r²SCAN+U predicts that CuCrTiO4 (space group P63, no. 173) has a density of 4.99 g/cm³ and an energy above competing phases of 88 meV/atom.
r²SCAN+rVV10 gives Li2Y2Ge2Mo9O24 (space group R-3m, no. 166) a density of 5.53 g/cm³, an energy above competing phases of 42 meV/atom, a cohesive energy of 5.97 eV/atom and a states at Fermi level of 0.17 per eV per atom.
r2SCAN predicts that ScGeO2(BO3) (space group P21/c, no. 14) has a volume of 9.7 Å³/atom.
r2SCAN gives the (311) FeBe2 surface (space group Fd-3m, no. 227) a surface energy of 2.88 J/m2.
r2SCAN predicts that CeCoB4 (space group Cmmm) has a magnetic moment of 0.00 μB/atom.
r²SCAN+U predicts that HfTi3O5 (space group P-1, no. 2) has a formation energy of -2.95 eV/atom.
r²SCAN+U gives Fe3CrO6 (space group Cm, no. 8) an energy above competing phases of 48 meV/atom.
r2SCAN predicts that Mo4Fe4AlSi3 (space group Pm, no. 6) has a magnetic moment of 0.00 μB/atom.
r2SCAN predicts that MnAl2 (space group Immm, no. 71) has a formation energy of -0.23 eV/atom.
r2SCAN predicts that Ca2MgO3 (space group P21/m, no. 11) has a calculated band gap of 4.66 eV.
r2SCAN gives Mg2ZrO3 (space group P-4m2, no. 115) a volume of 10.7 Å³/atom.
r²SCAN+U+rVV10 gives PbMnZrO5 (space group R3, no. 146) a volume of 12.2 Å³/atom.
r2SCAN gives Al2V2O7 (space group P-1, no. 2) (spin polarisation off) a shear modulus of 127 GPa and a Young's modulus of 318 GPa.
r²SCAN+U predicts that NiIn3O6 (space group P-31m) has a volume of 13.1 Å³/atom.
r²SCAN+U predicts that Mn2FeOsO6 (space group R3, no. 146) has a bulk modulus of 164 GPa.
PBEsol predicts that the (211) PrCd3 surface (space group Fm-3m, no. 225) has a work function of 3.54 eV.